DFT results

crystal  symmetry  method  calculated band gap [eV]
Sr2Ga2O5  Pbca  DD-RSH-CAM with spin-orbit coupling  6.60
double perovskite Ca2AlTaO6  -  HSE06 hybrid DFT  5.87
Mg4TeSe3  R3m  r²SCAN+rVV10  2.17
GeSeS  P2_1/c  HSE06 hybrid DFT  2.86
Ba3Bi5  Fdd2  DFT (PBEsol)  0.00
SrMgZr7O16  P1  r²SCAN0  6.57
CsCO2N5  C2/c  HSE06 hybrid DFT  4.27
BaSn2S3  P2_1/m  G0W0 with spin-orbit coupling  2.17
Cu16Si8PoSe16S7  Pm  r²SCANh  1.67
Ag16Zn8TiSi7Se32  I-4  r²SCANh  2.09
Ti5Fe4Cu  P4/mmm  r2SCAN meta-GGA  0.00
GeSi3O8  Immm  HSE06 hybrid DFT  6.05
ScNbNi2Sn2  I-42d  DD-RSH-CAM with spin-orbit coupling  0.40
TlCu2Te3  Cc  r²SCAN+rVV10  0.00
Ca3SnSe4  P4/mmm  HSE06 hybrid DFT  0.70
Mg3Ir3Si8  F-43m  r2SCAN meta-GGA  0.00